First-principles data

Q: What does r²SCAN give for Pd8Zn3As2 (space group Cmmm)?
A: The mean Bader charge (Pd) is -0.22 e, the mean Bader charge (Zn) is 0.49 e and the mean Bader charge (As) is 0.14 e.

Task: estimate the r²SCAN result for monoclinic Sc4Nb2N3S3 (space group C2/c, No. 15).
Answer: mean Bader charge (Sc) 1.71 e, mean Bader charge (Nb) 1.42 e, mean Bader charge (N) -1.87 e and mean Bader charge (S) -1.36 e

Task: estimate the r²SCAN result for cubic Nb6RuZn (space group Pm-3, No. 200).
Answer: mean Bader charge (Nb) 0.43 e, mean Bader charge (Ru) -1.72 e and mean Bader charge (Zn) -0.85 e

Q: What does r²SCAN give for Sc4AlN2S (space group P-6m2)?
A: The mean Bader charge (Sc) is 1.66 e, the mean Bader charge (Al) is -1.23 e, the mean Bader charge (N) is -1.99 e and the mean Bader charge (S) is -1.41 e.

Task: estimate the r²SCAN result for tetragonal V4Rh5Cu (space group P4/mmm, No. 123).
Answer: mean Bader charge (V) 1.09 e, mean Bader charge (Rh) -0.90 e and mean Bader charge (Cu) 0.14 e

Task: estimate the r2SCAN+rVV10 result for NaLiCa2Cl6 (space group R3).
Answer: mean Bader charge (Na) 0.88 e, mean Bader charge (Li) 0.92 e, mean Bader charge (Ca) 1.61 e and mean Bader charge (Cl) -0.83 e

Q: What does r²SCAN give for orthorhombic YScPdCu (space group Amm2, No. 38)?
A: The mean Bader charge (Y) is 1.58 e, the mean Bader charge (Sc) is 1.52 e, the mean Bader charge (Pd) is -1.76 e and the mean Bader charge (Cu) is -1.34 e.

Task: estimate the r²SCAN result for monoclinic Ni2Pt6Ga (space group C2/m, No. 12).
Answer: mean Bader charge (Ni) 0.48 e, mean Bader charge (Pt) -0.32 e and mean Bader charge (Ga) 0.96 e